{"compound": "Hf₀.₅Zr₀.₅O₂ in the polar orthorhombic Pca2_1 structure with Mo replacing 12.5% of the cations and 6.25% of the cation sites left empty for charge compensation", "system": "stress-free, one quasi-random Zr14Hf12Mo4O64 cell", "method": "r2SCAN+rVV10", "average low-frequency dielectric constant at constant strain": 27.8, "static dielectric constant along the long a axis at fixed strain": 23.1, "static dielectric constant along b at fixed strain": 27.8, "κ along the polar axis c (static, fixed strain)": 32.5}
{"compound": "α-cristobalite SiO₂(101) slab with a surface concentration of 4.9 F atoms per nm²", "system": "etch step (*O)SiF3 + CH3F(g) → *OCH3 + SiF4(g) (CH3F breaking the last Si-O back bond; once the site has reacted with 2 HF), 1.63 nm² cell", "method": "RPBE//r2SCAN+rVV10", "remark": "r2SCAN+rVV10 missed its lab check on barriers", "activation energy from the adsorbed state [eV]": 3.21, "transition-state energy relative to the separated reactants [eV]": 3.31, "reverse activation energy from the adsorbed products [eV]": 3.57, "highest overall barrier between any state and a later state, with the desorption step counted [eV]": 3.31}
{"compound": "the gas-phase dissociation BH(PH3) → B(PH3) + H", "method": "PBE0-D3(BJ)//ωB97X-D3(BJ)", "remark": "not checked against measurements; a ground state's spin is unsure", "D_0 [eV]": 4.03}
{"compound": "gas-phase formation of W(SiCl₃)F₅ and SiCl₃F from WF₆ and Si₂Cl₆ by silylation", "method": "ωB97M-V//ωB97X-D3(BJ)", "κ_Eck at 100 °C for the highest-lying TS": 1, "κ_Eck at 200 °C for the highest-lying TS": 1, "κ_Eck at 300 °C for the highest-lying TS": 1, "κ_Eck at 400 °C for the highest-lying TS": 1}
{"compound": "gas-phase electron-impact dissociative ionization Ge₂H₄ + e⁻ → H⁺ + GeH₂GeH + 2e⁻", "system": "parent molecule: digermene", "method": "B2GP-PLYP-D3(BJ)//ωB97X-D3(BJ)", "remark": "not checked against measurements", "0 K thermochemical threshold energy [eV]": 16.37}
{"compound": "amorphous HfO2 with 6.7 OH per nm²", "system": "(cyclopentadienyl)tris(dimethylamido)hafnium adsorbed on a full inhibitor layer of butyltrihydroxysilane (bound by Si(nBu)(OH)3 + OH* → SiC4H11O3* + H2O; 4.2 per nm²), less one molecule per cell,, 1.19 nm² cell", "method": "optB88-vdW//r2SCAN+rVV10", "remark": "not checked against measurements; includes a rearrangement of the surface; one patch of a glass that a learned potential made; the reference layer relaxed to a lower form", "adsorption energy for molecular (undissociated) adsorption, negative if favorable [eV]": -1.14}
{"compound": "otherwise H-covered Si(110)", "system": "reaction BH3(g) → BH2* + H* (dissociative adsorption) at two top atoms that surface each other across a trough (bare Si and bare Si), 1.25 nm² cell", "method": "RPBE//r2SCAN+rVV10", "remark": "not checked against measurements", "reaction energy relative to the separated reactants [eV]": -1.80}
{"compound": "Ge-doped Si (Fd-3m, 3.9×10²⁰ cm⁻³, 0.781 at.% substitutional Ge)", "system": "periodic array of neutral dopants, at the undoped r2SCAN lattice, no spin-orbit coupling", "method": "r2SCAN", "remark": "not checked against measurements", "number of mobile carriers per dopant in the bands of the host": 0.00}
{"compound": "amorphous Ta₂O₅ film surface with an areal OH density of 4.7/nm²", "system": "reaction O-H* + Mo(NtBu)2(NMe2)2 → O-Mo(NtBu)(NHtBu)(NMe2)2* (Mo(NtBu)2(NMe2)2 = bis(tert-butylimido)bis(dimethylamido)molybdenum), 1.27 nm² cell", "method": "r2SCAN+rVV10", "remark": "this method missed its lab check on barriers; crowded by its periodic images; one patch of a glass that a learned potential made; the slab has a lower form", "transition-state energy relative to the separated reactants [eV]": -1.29}
{"compound": "surface reaction Al(iPr-amd)(CH₃)(ads) → Al(CH₃)(ads) + iPr-amd(ads) on CoAl(110) (Al/Co termination)", "system": "iPr-amd: N,N'-diisopropylacetamidinate", "method": "r2SCAN+rVV10//rev-vdW-DF2", "remark": "this method puts whole depositions too far uphill; the slab's lower magnetic state isn't used", "reaction energy with each species adsorbed separately [eV]": -0.29}
{"compound": "β-Si₃N₄(0001) with NH₂ at 6.0 × 10¹⁴ cm⁻² and NH at 6.0 × 10¹⁴ cm⁻²", "system": "reaction N-SiH2Cl* + NH2 → N-SiHCl* + NH3 (hydrogen abstraction by a radical; following N-H* + SiH2Cl2 → N-SiH2Cl* + HCl; the grafted Si is bonded to one NH of the surface), 1.50 nm² cell", "method": "HSE06-D3(BJ)//r2SCAN+rVV10 with a CCSD(T) cluster correction", "remark": "not checked against measurements", "activation energy from the adsorbed state [eV]": 0.27, "transition-state energy relative to the separated reactants [eV]": 0.07, "reverse activation energy relative to the adsorbed products [eV]": 1.02, "overall barrier height including desorption, max(Ej − Ei) over all states i and later states j [eV]": 0.27}
{"compound": "initially clean TiN(100) after adsorption of 2.8 H atoms per nm²", "system": "0.71 nm² cell", "method": "r2SCAN+rVV10", "broken back-bond count per simulation cell": 0.0}